Compound, Symmetry, Case, Functional, Remark, Result
ordered In₀.₅Al₀.₅P₀.₅Sb₀.₅, P3m1, "(112̄0) face, film thickness 6.3 Å", HISS, -, calculated minimum direct band gap 1.401 eV
YAgSe2, P-3m1, "(11-20) surface, 4.0 Å film", hybrid DFT (HSE06), -, calculated minimum direct band gap 2.380 eV
SrMg2O3, Immm, "(010) surface, 4.1 Å film", hybrid DFT (HSE06), -, calculated minimum direct band gap 4.376 eV
KLiO, Cmce, "(001) surface, 12.8 Å film", r2SCAN+D4, -, calculated minimum direct band gap 2.606 eV
In7GaSe8, Cm, "sheet, 1 layer", HSE06+D3(BJ), -, calculated minimum direct band gap 2.463 eV; m_h* (harmonic average over directions) 3.955 m_0
ordered Sn₀.₂₅Ge₀.₇₅, P2/m, "(100) face, 6.8 Å film with H-terminated surfaces", DFT (r2SCAN), doubtful: a label or description may not fit the structure that was computed, calculated minimum direct band gap 0.331 eV
NbK₂RbO₄, I4̄2m, "(100) face, film thickness 5.9 Å", HISS, -, calculated minimum direct band gap 5.166 eV
Ga₆P₅Sb, Cm, "(010) face, film thickness 17.6 Å", HISS, -, calculated minimum direct band gap 1.597 eV
SnInScF₆, P3, "nanosheet, 1 ML", HSE12s, -, calculated minimum direct band gap 4.860 eV
LuBiO3, Pnma, "(100) surface, 12.2 Å film", HISS+SOC, -, calculated minimum direct band gap 3.719 eV
LiInSi2O6, C2/c, "(001) surface, 10.1 Å film", DFT (r2SCAN), -, calculated minimum direct band gap 2.278 eV
Cs₂TeO₂F₄, C2/m, "(010) face, film thickness 6.3 Å", hybrid DFT (HSE06), -, calculated minimum direct band gap 5.297 eV